Q: What does LDA give for AlAs3Ga3Sb [Pmm2]?
A: The formation energy per atom is -0.27 eV atom⁻¹.

Task: estimate the r²SCAN result for MgY3C [Pm-3m].
Answer: formation energy per atom -0.33 eV atom⁻¹

Task: estimate the r²SCAN+rVV10 result for Pt2NiCuAl2 [R3m].
Answer: formation energy per atom -0.40 eV atom⁻¹

Q: What does SevenNet-l3i5 (machine-learned potential) give for AgF5KORbTi [Imm2]?
A: The formation energy per atom is -2.72 eV atom⁻¹.

Task: estimate the rVV10 result for Ga2HgSc3 [P4/mmm] (remark: doubtful: it includes the strain energy of another functional's geometry).
Answer: formation energy per atom -0.50 eV atom⁻¹

Q: What does rVV10 give for SnGe2Br6 [C2/m]?
A: The formation energy per atom is -0.93 eV atom⁻¹.

Q: What does HSE give for Si2TaTi3 [Cmmm] (remark: doubtful: it includes the strain energy of another functional's geometry)?
A: The formation energy per atom is -0.56 eV atom⁻¹.

Q: What does HSE give for CuNiZr4 [P4/mmm]?
A: The formation energy per atom is -0.19 eV atom⁻¹.

Task: estimate the AM05 result for ScPd5As [P4/mmm].
Answer: formation energy per atom -0.72 eV atom⁻¹

Task: estimate the SevenNet-l3i5 (machine-learned potential) result for BiInO4 [Cmmm].
Answer: formation energy per atom -1.11 eV atom⁻¹

Task: estimate the HSE result for Ba3N2S2Sr2 [Cm].
Answer: formation energy per atom -1.18 eV atom⁻¹

Task: estimate the RPA@r²SCAN result for C15 Co2Nb.
Answer: formation energy per atom -0.09 eV atom⁻¹
As measured, it has a formation enthalpy of -13.7 kcal/mol (298 K).